VScC2 (space group R-3m) (biaxially strained by +1.5% in the (0001) plane) was studied in PET-MAD-S 1.6 (machine-learned potential), where its E_strain equals 7.106 meV atom⁻¹ and its mean in-plane normal stress in the tension-positive convention equals 7.114 GPa. Within PBE+D4, InGaSeTe (space group R3m) (+1.5% biaxial strain in the (0001) plane, other dimensions held) is found to have an E_strain of 3.492 meV atom⁻¹ and a mean in-plane normal stress in the tension-positive convention of 1.207 GPa. ordered In0.75Al0.25N (space group C2/m) (+2% [010] uniaxial strain, lateral dimensions fixed) was studied in DFT (PBE), where its E_strain equals 4.467 meV atom⁻¹ and its uniaxial stress σ (positive in tension) equals 6.099 GPa. Within SevenNet-0 (machine-learned potential), AlGa6P2As5 (space group R3m) (+2% [0001] uniaxial strain) is found to have an E_strain of 2.530 meV atom⁻¹ and a uniaxial stress σ (positive in tension) of 1.794 GPa.